DFT results

Crystal; Space group; Case; Theory; Principal EFG component V_zz at In [10²¹ V/m²]; EFG asymmetry parameter η at In; Nuclear quadrupole coupling constant of indium-115 [MHz]; ¹¹⁵In NQR frequency (±7/2 ↔ ±9/2) [MHz]
AgHg2InSe4; I-42m, #121; element: In; r2SCAN+rVV10; 0.03; 0.00; 0.6; 0.1